Task: estimate the r2SCAN meta-GGA result for Fe₅CoIr₆ [#12].
Answer: Js 0.032 T and DOS spin polarization at EF 13 %

Task: estimate the r2SCAN meta-GGA result for Ba4GeP [I41/amd].
Answer: Js 0.048 T and DOS spin polarization at EF 84 %

Task: estimate the r2SCAN meta-GGA result for BaF3 [P21/m].
Answer: Js 0.19 T

Q: What does r2SCAN meta-GGA give for K₆Hg₃F₁₄ [#143]?
A: The Js is 0.052 T.

Q: What does r²SCAN+rVV10 give for RbEuZnS₃ [#63]?
A: The Js is 0.45 T and the DOS spin polarization at EF is 100 %.

Q: What does r2SCAN meta-GGA give for Cs₂YbF₅ [#12]?
A: The Js is 0.070 T.

Q: What does r²SCAN+rVV10 give for Y4BiAs2 [Cmcm]?
A: The Js is 0.020 T and the DOS spin polarization at EF is 5 %.

Task: estimate the r2SCAN meta-GGA result for CeFe2GeN [Cmcm].
Answer: Js 0.14 T and DOS spin polarization at EF 43 %